According to r²SCAN, La2Re7 (R-3m) has a calculated density of 15.51 g/cm3, an energy above the convex hull of competing phases of 220 meV/atom, an E_coh of 6.52 eV per atom and a density of states at the Fermi energy of 1.02 per eV per atom.
At the r²SCAN level, RhSn4 (R-3m) shows a calculated density of 7.87 g/cm3, an energy above the convex hull of competing phases of 91 meV/atom, an E_coh of 3.85 eV per atom and a density of states at the Fermi energy of 0.55 per eV per atom.
At the r²SCAN level, BeSO4 (Pc) shows a calculated density of 2.54 g/cm3, an energy above the convex hull of competing phases of -183 meV/atom and an E_coh of 5.00 eV per atom. In the lab, BeSO4 (tetragonal, I-4) shows a density of 2.443 g/cm³.
At the r²SCAN level, MnGeO3 (Pnma) shows a calculated density of 6.05 g/cm3 and an E_coh of 4.94 eV per atom. Measurements on MnGeO3 (orthopyroxene (enstatite type), Pbca) find a density of 4.777 g/cm³ (X-ray lattice constants).
At the r²SCAN+rVV10 level, Co2SiSe3 (P21) shows a calculated density of 6.90 g/cm3, an energy above the convex hull of competing phases of 126 meV/atom, an E_coh of 4.11 eV per atom and a density of states at the Fermi energy of 0.03 per eV per atom.
At the r²SCAN+U level, Al2VO4 (Cmmm) shows a calculated density of 4.34 g/cm3, an energy above the convex hull of competing phases of 507 meV/atom and a density of states at the Fermi energy of 0.01 per eV per atom.
At the r²SCAN level, YHg2 (I4/mmm) shows a calculated density of 11.24 g/cm3, an E_coh of 2.10 eV per atom and a density of states at the Fermi energy of 0.51 per eV per atom.
At the r²SCAN+rVV10 level, TcCl4 (P2/c) shows a calculated density of 3.27 g/cm3, an energy above the convex hull of competing phases of -167 meV/atom and an E_coh of 3.42 eV per atom. Experiment gives TcCl4 (Pbca) a density of 3.3 g/cm³.
At the PBE level, CsBaBr2Cl (Pnma) shows a calculated density of 3.68 g/cm3, an energy above the convex hull of competing phases of 18 meV/atom and an E_coh of 3.54 eV per atom.
At the LDA level, NaCl (R3m) shows a calculated density of 1.54 g/cm3. As measured, NaCl (Fm-3m) has a density of 2.165 g/cm³ (printed as relative density).
According to r²SCAN, Li4Zn2Fe3S7 (C2) has a calculated density of 3.15 g/cm3 and an E_coh of 3.66 eV per atom.
At the PBE level, BeF2 (I-4) shows a calculated density of 1.31 g/cm3 and an E_coh of 5.23 eV per atom. Measurements on BeF2 (amorphous) find a density of 1.986 g/cm³ (298 K). Measurements on BeF2 (phase not stated) find a cohesive energy of 359.4 kcal/mol, or 5.195 eV per atom (experimental atomization energy per formula unit).